Simulation summary

When CaYCu2Ga (Imm2) is calculated with PBEsol, the formation energy is -0.3 eV per atom.

We ran r2SCAN+D3(BJ) on tetragonal As3 O2 Se3 (I4/mmm, #139) and found that its formation energy is -0.3 eV per atom.

We ran PBEsol on tetragonal Zr-Cr-Au compound Zr2CrAu (P4/mmm, #123) and found that its formation energy is -0.2 eV per atom.

When orthorhombic La-Pt-Ni-Pd compound La4PtNi2Pd (Pmm2, #25) is calculated with r2SCAN, the formation energy is -0.7 eV per atom.

We ran LDA on Ti2Hf2O7 (C2/m) (remark: doubtful: it includes the strain energy of another functional's geometry) and found that its formation energy is -3.2 eV per atom.

When Ta2Co3Cu (R-3m) is calculated with HSE06 (remark: doubtful: a missing or small moment may come from starting with too little spin, or none), the formation energy is 0.3 eV per atom.

We ran PET-OMat-S (machine-learned potential) on rhombohedral C2 N2 Nb1 Si3 (R3m, #160) and found that its formation energy is -0.1 eV per atom.

When orthorhombic TaVB4 (tantalum vanadium boride) (Pmma, #51) is calculated with PBEsol, the formation energy is -0.7 eV per atom.

When hexagonal As1 Lu2 Te1 (P-6m2, #187) is calculated with PET-OMAD-S (machine-learned potential), the formation energy is -1.2 eV per atom.

We ran TPSS on tetragonal Cl4 F2 K2 Se1 (I4/mmm, #139) and found that its formation energy is -1.5 eV per atom.

When rhombohedral C3 O1 Sn4 (R-3m, #166) is calculated with TM (remark: doubtful: it includes the strain energy of another functional's geometry), the formation energy is 0.5 eV per atom.

We ran LDA on trigonal Mn-Ta-Nb compound MnTaNb (P3m1, #156) (remark: doubtful: it includes the strain energy of another functional's geometry) and found that its formation energy is 0.0 eV per atom.

When rhombohedral Mg2 O6 Sb1 Y1 (R3, #146) is calculated with LDA, the formation energy is -2.9 eV per atom.

We ran r2SCAN on tetragonal Cs5 Cu1 O2 Te1 (P4/mmm, #123) and found that its formation energy is -1.2 eV per atom.

We ran HSE06 on Cs2NiF4 (I4/mmm) and found that its formation energy is -2.7 eV per atom.

We ran r2SCAN on ErNiAs (F-43m) and found that its formation energy is -1.1 eV per atom.

When rhombohedral La-Y-Zn-Ga compound LaY3Zn3Ga (R-3m, #166) (ordered R-3m structure with 25% unlike-atom pairs) is calculated with r2SCAN, the formation energy is -0.4 eV per atom.

We ran r2SCAN on rhombohedral Ag1 C2 Li1 N2 (R-3m, #166) and found that its formation energy is -0.1 eV per atom.

When tetragonal Fe-Pt-Cu compound FePt6Cu (P4/mmm, #123) is calculated with BLYP, the formation energy is -0.2 eV per atom.

We ran r2SCAN on cubic Ca6AlSnO2 (calcium aluminum tin oxide) (Fm-3m, #225) and found that its formation energy is -1.6 eV per atom.

When Ca2CuO3 (Immm) is calculated with RPA@r2SCAN (remark: doubtful: it includes the strain energy of another functional's geometry), the formation energy is -2.4 eV per atom.

When tetragonal In3 K1 Sb2 Te2 (P-4m2, #115) is calculated with SCAN+rVV10, the formation energy is -0.4 eV per atom.

We ran LDA on BaMoSe4 (I41/a) (remark: doubtful: it includes the strain energy of another functional's geometry) and found that its formation energy is -0.7 eV per atom.

When monoclinic Ge1 S1 Se1 Sn1 (P2/m, #10) is calculated with PBEsol, the formation energy is -0.3 eV per atom.